Within HSE06 hybrid DFT, HgMg$_4$S$_5$ (R3m, #160) is found to have a calculated least direct gap of 2.28 eV and a calculated band gap with spin-orbit coupling of 2.27 eV.
Within r2SCAN meta-GGA, H$_{14}$NaO$_{24}$P$_8$Sc$_3$ (P-1, #2) is found to have a calculated least direct gap of 5.74 eV.
Within r2SCAN+rVV10, rhenium ditelluride (P-1, #2) is found to have a calculated least direct gap of 0.90 eV.
Within HSE06 hybrid DFT, Ag2GeO3 (P212121) is found to have a calculated least direct gap of 1.52 eV, a calculated band gap with spin-orbit coupling of 1.48 eV, a density of 6.33 g/cm³ and an energy above competing phases of 8 meV/atom. Measurements on Ag2GeO3 (phase not stated) find a band gap of 1.8 eV.